When Ba3LuIr2O9 [P63/mmc] is calculated with r²SCAN, the g(E$_F$) is 0.28 per eV per atom.
When YMnGa$_4$ [Cmcm] is calculated with r²SCAN, the Y 4d partial density of states at the Fermi level per eV per Y atom is 0.51, the Mn 3d partial density of states at the Fermi level per eV per Mn atom is 0.65, the Ga 4s partial density of states at the Fermi level per eV per Ga atom is 0.059 and the Ga 4p partial density of states at the Fermi level per eV per Ga atom is 0.26.
When Sr2ZnGe3 [Fmmm] is calculated with r²SCAN, the computed energy gap is 0.00 eV.
When Ti$_2$NiPd [Pm] is calculated with r²SCAN, the mean Bader atomic volume of titanium is 10.6 Å3, the mean Bader atomic volume of nickel is 16.9 Å3 and the mean Bader atomic volume of palladium is 19.9 Å3.
When VMo$_2$Cr [F$\bar{4}$3m] is calculated with r²SCAN, the unscreened Drude ħω_p is 5.67 eV, the first (lowest) plasmon energy is 10.88 eV, the absorptance averaged over the solar spectrum in the opaque limit is 37 %, the daylight transmission at 10 nm thickness is 13 % and the average interband ε₂ between 800 and 2500 nm is 38.
When La$_3$NiZn$_2$ [Pnma] is calculated with r²SCAN, the n(La 5d) per atom summed over filled states is 2.6, the occupied La 5d band center relative to the Fermi level is -1.57 eV, the n(La 4f) per atom summed over filled states is 0.2, the occupied La 4f band center relative to the Fermi level is -1.14 eV, the n(Ni 3d) per atom summed over filled states is 8.9 and the occupied Ni 3d band center relative to the Fermi level is -1.89 eV.
We ran r²SCAN on La$_3$Rh$_6$Sb$_2$ [Im$\bar{3}$m] and found that its net spin moment is 0.04 μ_B/atom.
When Rb$_2$OsBr$_4$Cl$_2$ [C2/m] is calculated with r2SCAN+rVV10, the b-axis hole effective mass is 1.4 m_0 and the hole mass 23° off [101] is 29 m_0.
We ran r²SCAN on Ti2Te [I4/mmm] and found that its 450 nm reflectance is 56 %, its 550 nm reflectance is 50 %, its 633 nm reflectance is 55 % and its 650 nm reflectance is 55 %.
We ran r²SCAN on PdAg7 [Fm-3m] and found that its C$_{11}$ is 139 GPa, its C$_{12}$ is 99.5 GPa and its C$_{44}$ is 51.2 GPa.
We ran r²SCAN on ZrMnSn [P6$_3$/mmc] and found that its atomic volume is 19.6 A^3/atom.
We ran r²SCAN on Ti$_3$NbS$_6$ [R$\bar{3}$] and found that its resistivity–mean free path product along the worst axis is 85.3 ×10⁻¹⁶ Ω m².
We ran r²SCAN on LaCo$_2$Ga$_2$B [P4/mmm] and found that its La local moment is 0.04 Bohr magnetons, its Co local moment is 0.91 Bohr magnetons and its B local moment is -0.04 Bohr magnetons.
When Ba$_{13}$Bi$_{11}$O$_{36}$ [P$\bar{1}$] is calculated with r²SCAN, the enthalpy of formation is -2.03 eV per atom.
We ran r²SCAN on YCuSe2 [C2/m] and found that its energy separation between the two highest valence bands is 0.01 eV.
When Sn3TeS8 [R-3m] is calculated with r2SCAN+rVV10, the n(S 3p) per atom summed over filled states is 4.5 and the centroid of the occupied S 3p PDOS (E$_{VBM}$ = 0) is -2.78 eV.